Simulation summary

rev-vdW-DF2//r2SCAN+rVV10 run on a-Si₃N₄ slab terminated by NH₂ (4.3 nm⁻²) and NH (4.3 nm⁻²), tetrakis(dimethylamido)hafnium adsorbed on a full inhibitor layer of butylamine (bound by BuNH2 → C4H11N*; 1.7 per nm²), less one molecule per cell,, 1.16 nm² of surface per supercell (remark: not checked against measurements; one patch of a glass that a learned potential made; the slab has a lower form) finished: molecular ΔE_ads (negative for binding) = -1.19 eV
r2SCAN+rVV10 run on clean Cu(111) surface, bis(ethylcyclopentadienyl)ruthenium adsorbed on a full inhibitor layer of methanethiol (bound by MeSH → CH3S* + ½ H2; 6.1 per nm²), 1.48 nm² of surface per supercell (remark: not checked against measurements) finished: molecular ΔE_ads (negative for binding) = -0.75 eV
RPBE//r2SCAN+rVV10 run on bare NiAl(110), MoCl5 adsorbed, 0.92 nm² cell (remark: not checked against measurements) finished: molecular ΔE_ads (negative for binding) = -1.60 eV
optB88-vdW//r2SCAN+rVV10 run on clean W(110) surface, MoCl5 adsorbed on a full inhibitor layer of butylamine (bound by BuNH2 → C4H10N* + ½ H2; 6.1 per nm²), 1.48 nm² of surface per supercell (remark: not checked against measurements; the adsorbed precursor is ionized, so this holds only at about one per cell) finished: molecular ΔE_ads (negative for binding) = -1.54 eV